Calculated properties

corundum (alumina), Ni at an interstitial site (Ni_i), spin state with total moment 0 μB for defect charge 0 and 1 μB for defect charge -1 by DD-r2SCAN (remark: one charge is never the lowest (negative U); from an extrapolated curve; such barriers missed their lab check, and real ones can be far lower) → classical electron-capture energy barrier from the crossing of the configuration-coordinate curves, initial charge 0 0.15 eV, nonradiative electron capture barrier in the Marcus approximation, charge state 0 before capture 0.14 eV
monoclinic hafnium oxide (space group P21/c), C-on-O substitution paired with a Sn-on-Hf substitution (CO–SnHf), oxygen site having 3 hafnium neighbours, mean distance 2.08 Å, excess of spin-up over spin-down worth 0 μB at charge +2 and 1 μB at charge +1, charge +2 relaxed to a metastable form by r2SCAN meta-GGA (remark: a lower electronic state was found; one charge is never the lowest (negative U); from an extrapolated curve; such barriers missed their lab check, and real ones can be far lower) → classical electron-capture energy barrier from the crossing of the configuration-coordinate curves, initial charge +2 0.55 eV
wurtzite AlN (space group P63mc), Si on Al's site next to a vacancy of N, net spin 1 μB at charge +3 and 0 μB at charge +2, in a metastable form at charge +3 by HISS (remark: one charge is never the lowest (negative U); the pair isn't bound at some charges; such barriers missed their lab check, and real ones can be far lower) → hole capture barrier E_b (classical, CCD, initial charge state q = +2) 0.02 eV, Marcus activation energy for hole capture by the defect in charge state +2 0.02 eV
4H-SiC (space group P63mc), Si on C's site next to interstitial F, on the quasi-cubic site of C, net spin 1 μB at charge +2 and 0 μB at charge +1, in a metastable form at charge +2 by r2SCAN meta-GGA (remark: one charge is never the lowest (negative U); one charge would lose its carrier to a band; such barriers missed their lab check, and real ones can be far lower) → hole capture barrier E_b (classical, CCD, initial charge state q = +1) 0.17 eV, Marcus activation energy for hole capture by the defect in charge state +1 0.16 eV
β-gallium oxide (space group C2/m), Al-on-Ga substitution paired with an O vacancy (AlGa–VO), O site with 3 Ga neighbours at a mean 1.91 Å and Ga site with 6 O neighbours at a mean 2.00 Å, magnetic moment 1 μ_B at q = +1 and 0 μ_B at q = 0, metastable configuration at q = 0 by HISS (remark: one charge is never the lowest (negative U); the pair isn't bound at some charges; one vibration describes it poorly; such barriers missed their lab check, and real ones can be far lower) → classical electron-capture energy barrier from the crossing of the configuration-coordinate curves, initial charge +1 0.06 eV, nonradiative electron capture barrier in the Marcus approximation, charge state +1 before capture 0.00 eV
HfZrO4 (space group Pc), Ag on Hf's site, net spin 1 μB at charge 0 and 0 μB at charge -1 by HSE06 hybrid DFT (remark: from an extrapolated curve; such barriers missed their lab check, and real ones can be far lower) → classical electron-capture energy barrier from the crossing of the configuration-coordinate curves, initial charge 0 1.66 eV